{"compound": "monoclinic F6OsTl2", "space_group": "C2/m, #12", "method": "r2SCAN", "remark": "the magnetic order is undecided", "magnetization M [μ_B/atom]": 0.00}
{"compound": "rhombohedral DyLiS2", "space_group": "R-3m, #166", "method": "vdW-DF3-opt2", "remark": "4f moments left out", "magnetization M [μ_B/atom]": 0.00}
{"compound": "trigonal CuFePd", "space_group": "P3m1, #156", "method": "r2SCAN", "magnetization M [μ_B/atom]": 1.15}
{"compound": "tetragonal FeMoO7Sr3", "space_group": "I4mm, #107", "method": "r2SCAN+U", "magnetization M [μ_B/atom]": 0.00}